At the r²SCAN+rVV10 level, a surface Ga atom (bonded to H and 3 O; 1.9 Å below the adsorbate-free surface's top heavy atom) beside reacted SiH(NMe2)3 (split into C6H18N3Si (on O and Zn) and H (on Ga)) on bare a-InGaZnO$_{4}$ (coverage 0.86 per nm²) (remark: one small patch, and a learned potential made the glass; other products may be lower) shows a r(Ga-H) of 1.53 Å, a smallest bonded Ga–O distance of 1.83 Å and a maximum Ga–O bond length of 1.91 Å.